First-principles data

Q: What does r2SCAN+rVV10 give for the reaction GeH2(g) + Cl* → GeH2Cl* (insertion in a surface bond) at a surface Si atom on Cl-covered Si(001)-2×1 (2.36 nm² surface cell)?
A: The Ge-Si bond length of the newly formed bond in the product is 2.38 Å and the Ge-Cl bond length of the newly formed bond in the product is 2.18 Å.